Simulation summary

When kesterite Ag<sub>2</sub>ZnSiSe<sub>4</sub> is calculated with MS-PBEl, the formation energy is -0.33 eV per atom.